cubic Al [Fm3̄m, #225], Ti on one Al site paired with F displaced from the center of a second, vacant Al site, 108-site supercell, pair separation 2.12 Å, lattice-site separation 2.82 Å, 2 common host neighbors, F coordinated by 2 Al by PBEsol on rescaled r²SCAN geometries (remark: the same calculation in r2SCAN missed its lab check on indium's pairs in Cu and Ag; takes r2SCAN's k-mesh correction, which is too large for this functional; may include binding to the vacancy beside F; the interaction reaches far, so further shells and periodic images may matter) → E_b (positive if bound) -0.118 eV
one chlorine atom on suspended defect-free monolayer 1H-WS₂ by HSE06-D3(BJ) on r²SCAN+rVV10 geometries (remark: barely checked against measurements) → binding energy E_b at the lowest-energy site (with respect to the isolated atom, positive for binding) 0.77 eV, energy relative to ½ Cl2 (at its deepest site) 0.55 eV
Fe adatom on free-standing 1H-WS₂ monolayer with a WS_6 vacancy, one W removed with all six nearest S by rev-vdW-DF2 on r²SCAN+rVV10 geometries (remark: the same calculation in r2SCAN+rVV10 missed its lab check; the empty opening is metastable) → E_ads at the most favorable site, referenced to the isolated atom, positive for binding 6.27 eV, most favourable site energy, adatom on the perfect sheet taken as zero -4.32 eV
one Mo atom on free-standing monolayer 1H-MoS2 with Re in place of one Mo by RPBE on r²SCAN+rVV10 geometries (remark: the same calculation in r2SCAN+rVV10 missed its lab check; a lower state that displaces an atom of the sheet isn't counted) → E_ads at the most favorable site, referenced to the isolated atom, positive for binding 2.39 eV, most favourable site energy, adatom on the perfect sheet taken as zero -1.57 eV
cubic Cu [Fm3̄m, #225], substitutional W-Cl pair (both on Cu sites), supercell with 108 lattice sites by RPBE on rescaled r²SCAN geometries (remark: the same calculation in r2SCAN missed its lab check on indium's pairs in Cu and Ag) → E_b of the most stable configuration found (E_b > 0 for attraction) 0.106 eV
Pd adatom on free-standing 1H-MoS₂ monolayer with a θ = 21.8° 5-7 tilt GB featuring S-S bonds by HSE06+rVV10 on r²SCAN+rVV10 geometries (remark: the same calculation in r2SCAN+rVV10 missed its lab check) → E_ads at the most favorable site, referenced to the isolated atom, positive for binding 4.05 eV, penetration transition-state energy vs. free atom -2.61 eV, most favourable site energy, adatom on the perfect sheet taken as zero -1.90 eV, energy difference between the penetration transition state and an adatom on the pristine sheet, positive if the transition state is higher -0.46 eV
one Sn atom on free-standing monolayer 1T-TiS2 with one S vacancy in the upper face by rev-vdW-DF2 on r²SCAN+rVV10 geometries (remark: the same calculation in r2SCAN+rVV10 missed its lab check) → E_ads at the most favorable site, referenced to the isolated atom, positive for binding 3.32 eV, penetration transition-state energy vs. free atom -0.08 eV, most favourable site energy, adatom on the perfect sheet taken as zero 0.21 eV, energy difference between the penetration transition state and an adatom on the pristine sheet, positive if the transition state is higher 3.44 eV
one Bi atom on free-standing pristine monolayer 1H-NbS2 by rev-vdW-DF2 (remark: the same calculation in r2SCAN+rVV10 missed its lab check) → E_ads at the most favorable site, referenced to the isolated atom, positive for binding 2.84 eV, penetration transition-state energy vs. free atom 2.35 eV, ΔE at the most stable site vs. bulk Bi -0.06 eV, energy relative to bulk Bi at the transition state for passing through 5.13 eV
Au adatom on free-standing graphene with a H-passivated six-atom pore (one ring missing), one H on each of the 6 rim atoms by rev-vdW-DF2 on r²SCAN+rVV10 geometries (remark: the same calculation in r2SCAN+rVV10 missed its lab check) → E_ads at the most favorable site, referenced to the isolated atom, positive for binding 0.78 eV, penetration transition-state energy vs. free atom 0.76 eV, most favourable site energy, adatom on the perfect sheet taken as zero -0.41 eV, energy difference between the penetration transition state and an adatom on the pristine sheet, positive if the transition state is higher 1.14 eV
single Zr atom on freestanding monolayer 1H-WS₂ with one W and three adjacent S atoms removed from the upper face by HSE06+rVV10 on r²SCAN+rVV10 geometries (remark: the same calculation in r2SCAN+rVV10 missed its lab check) → E_ads at the most favorable site, referenced to the isolated atom, positive for binding 8.85 eV, most favourable site energy, adatom on the perfect sheet taken as zero -6.50 eV
one Y atom on free-standing monolayer 1H-MoSe2 with two Se vacancies, one in each face and as close as they can be by rev-vdW-DF2 on r²SCAN+rVV10 geometries (remark: the same calculation in r2SCAN+rVV10 missed its lab check) → E_ads at the most favorable site, referenced to the isolated atom, positive for binding 4.83 eV, penetration transition-state energy vs. free atom -2.06 eV, most favourable site energy, adatom on the perfect sheet taken as zero -2.79 eV, energy difference between the penetration transition state and an adatom on the pristine sheet, positive if the transition state is higher -0.02 eV
one Co atom on free-standing pristine monolayer h-BN, at 4% biaxial tension by rev-vdW-DF2 on r²SCAN+rVV10 geometries (remark: the same calculation in r2SCAN+rVV10 missed its lab check) → E_ads at the most favorable site, referenced to the isolated atom, positive for binding 0.71 eV, penetration transition-state energy vs. free atom 2.68 eV
one In adatom on free-standing monolayer h-BN with a four-atom hole (one N and its three neighbours) whose 6 rim atoms are replaced by O by RPBE on r²SCAN+rVV10 geometries (remark: the same calculation in r2SCAN+rVV10 missed its lab check) → E_ads at the most favorable site, referenced to the isolated atom, positive for binding 0.00 eV, penetration transition-state energy vs. free atom 1.52 eV, most favourable site energy, adatom on the perfect sheet taken as zero -0.10 eV, energy difference between the penetration transition state and an adatom on the pristine sheet, positive if the transition state is higher 1.41 eV
one potassium atom on an unsupported 1H-MoS₂ monolayer with two neighbouring sulfur vacancies on the upper side by RPBE on r²SCAN+rVV10 geometries (remark: the same calculation in r2SCAN+rVV10 missed its lab check) → E_ads at the most favorable site, referenced to the isolated atom, positive for binding 2.34 eV, penetration transition-state energy vs. free atom 7.23 eV, most favourable site energy, adatom on the perfect sheet taken as zero -1.12 eV, energy difference between the penetration transition state and an adatom on the pristine sheet, positive if the transition state is higher 8.45 eV
single Ti atom on freestanding monolayer 1H-MoS₂ with one Mo and three adjacent S atoms removed from the upper face by rev-vdW-DF2 on r²SCAN+rVV10 geometries (remark: the same calculation in r2SCAN+rVV10 missed its lab check) → E_ads at the most favorable site, referenced to the isolated atom, positive for binding 7.32 eV, most favourable site energy, adatom on the perfect sheet taken as zero -4.61 eV
K adatom on free-standing graphene with a H-passivated six-atom pore (one ring missing), one H on each of the 6 rim atoms by rev-vdW-DF2 on r²SCAN+rVV10 geometries (remark: the same calculation in r2SCAN+rVV10 missed its lab check) → E_ads at the most favorable site, referenced to the isolated atom, positive for binding 1.19 eV, penetration transition-state energy vs. free atom 0.56 eV, most favourable site energy, adatom on the perfect sheet taken as zero 0.06 eV, energy difference between the penetration transition state and an adatom on the pristine sheet, positive if the transition state is higher 1.81 eV
cubic Mo [Im3̄m, #229], Al_Mo-N_i pair, 108-site supercell, pair separation 3.53 Å, 2 common host neighbors, N coordinated by 6 Mo by DFT (r2SCAN) (remark: not checked against measurements; the interaction reaches far, so further shells and periodic images may matter) → E_b (positive if bound) 0.164 eV
one Zn atom on substrate-free graphene with a hexagonal six-atom vacancy whose 6 undercoordinated edge atoms are exchanged for N by HSE06+rVV10 on r²SCAN+rVV10 geometries (remark: the same calculation in r2SCAN+rVV10 missed its lab check) → E_ads at the most favorable site, referenced to the isolated atom, positive for binding 1.59 eV, most favourable site energy, adatom on the perfect sheet taken as zero -1.44 eV
one Re atom on free-standing pristine monolayer GaS by HSE06+rVV10 on r²SCAN+rVV10 geometries (remark: the same calculation in r2SCAN+rVV10 missed its lab check; a second code binds it more weakly) → E_ads at the most favorable site, referenced to the isolated atom, positive for binding 4.10 eV
Pt (single atom) / free-standing 1L h-BN with one V_B by HSE06+rVV10 on r²SCAN+rVV10 geometries (remark: the same calculation in r2SCAN+rVV10 missed its lab check) → E_ads at the most favorable site, referenced to the isolated atom, positive for binding 7.08 eV, penetration transition-state energy vs. free atom -5.70 eV, most favourable site energy, adatom on the perfect sheet taken as zero -5.53 eV, energy difference between the penetration transition state and an adatom on the pristine sheet, positive if the transition state is higher -4.15 eV
Ca single atom + 2 V_S2 (adjacent columns) in free-standing 1H-WS₂ monolayer by rev-vdW-DF2 on r²SCAN+rVV10 geometries (remark: the same calculation in r2SCAN+rVV10 missed its lab check) → E_ads at the most favorable site, referenced to the isolated atom, positive for binding 3.52 eV, penetration transition-state energy vs. free atom 0.87 eV, most favourable site energy, adatom on the perfect sheet taken as zero -2.66 eV, energy difference between the penetration transition state and an adatom on the pristine sheet, positive if the transition state is higher 1.73 eV
one Fe atom on free-standing monolayer 1H-MoTe2 with two Te vacancies, one in each face and as close as they can be by r²SCAN+rVV10 (remark: this method missed its lab check) → E_ads at the most favorable site, referenced to the isolated atom, positive for binding 3.74 eV, penetration transition-state energy vs. free atom -2.94 eV, ΔE at the most stable site vs. bulk Fe 1.15 eV, energy relative to bulk Fe at the transition state for passing through 1.94 eV, most favourable site energy, adatom on the perfect sheet taken as zero -2.20 eV, energy difference between the penetration transition state and an adatom on the pristine sheet, positive if the transition state is higher -1.40 eV
one Li atom on free-standing monolayer 1T-HfSe2 with two Se vacancies, one in each face and as close as they can be by rev-vdW-DF2 on r²SCAN+rVV10 geometries (remark: the same calculation in r2SCAN+rVV10 missed its lab check; the empty opening is metastable) → E_ads at the most favorable site, referenced to the isolated atom, positive for binding 2.32 eV, penetration transition-state energy vs. free atom -1.36 eV, most favourable site energy, adatom on the perfect sheet taken as zero 0.35 eV, energy difference between the penetration transition state and an adatom on the pristine sheet, positive if the transition state is higher 1.31 eV
one Ga atom on free-standing monolayer 1T-TiS2 with two S vacancies, one in each face and as close as they can be by HSE06+rVV10 on r²SCAN+rVV10 geometries (remark: the same calculation in r2SCAN+rVV10 missed its lab check; the empty opening is metastable) → E_ads at the most favorable site, referenced to the isolated atom, positive for binding 3.02 eV, penetration transition-state energy vs. free atom -1.43 eV, most favourable site energy, adatom on the perfect sheet taken as zero -0.21 eV, energy difference between the penetration transition state and an adatom on the pristine sheet, positive if the transition state is higher 1.38 eV